r²SCAN gives C3 Hf2 Nb1 (P-3m1) a ΔEf of -0.95 eV atom⁻¹.

r2SCANh gives Sr7Mg16NiP16 (Cm) a D_calc of 2.82 g/cm3 and an E_hull (compound itself excluded from the hull) of 63 meV/atom.

RPBE gives the (110) surface of MgRh2Sb (Fm-3m) a RPBE Ead(CO) of -1.30 eV.

LDA gives Mn1 Si16 Ti15 (Cm) (remark: the magnetic order is undecided) a largest atomic magnetic moment of 1.72 μB, a volume magnetization μ0M of 0.00 T, a spin polarization ratio at the Fermi energy (absolute value) of 0.00 % and an energy advantage of parallel spin alignment over the best alternative arrangement of -3 meV per magnetic atom.

GGA-PBEsol gives the C2 Nb2 V1(20-1) surface (C2/m) a specific surface energy of 2.25 J m⁻².

r²SCAN predicts that K2 O1 S3 U1 (Pnma) has a shear modulus G of 12 GPa and a Young's modulus (Y) of 31 GPa.

r²SCAN predicts that the Fe3 Pd2(103) surface (I4/mmm) has a specific surface energy of 1.96 J m⁻².

r²SCAN predicts that the (116) surface of VFe4Co (P4/mmm) has a work function Φ of 4.08 eV.